At the DD-PBE0 on HSE06 geometries level, Ca on Al's site next to Si on Al's site in wurtzite AlN in P63mc (charge +1, spin 1/2, about C1 symmetry, nucleus: Al with 4 N at 1.86 to 1.90 Å, 1.9 Å from the atom with the most spin, the higher in isotropic coupling's size of 2 such) (remark: the isotropic part lacks core polarization) shows an isotropic ²⁷Al HFCC of -28.3 MHz and a b(²⁷Al) = (A_∥ − A_iso)/2 of 0.86 MHz.
At the DD-PBE0 on HSE06 geometries level, Ga on Al's site next to N on O's site in θ-Al2O3 in C2/m (charge 0, spin 1/2, on the Al site with 4 O at a mean 1.77 Å and the O site with 3 Al at a mean 1.79 Å, about C1 symmetry, nucleus: Al with 5 O at 1.88 to 2.02 Å and 1 N at 1.90 Å, 1.9 Å from the atom with the most spin) (remark: the isotropic part lacks core polarization) shows an isotropic ²⁷Al HFCC of -30.4 MHz and a b(²⁷Al) = (A_∥ − A_iso)/2 of 0.78 MHz.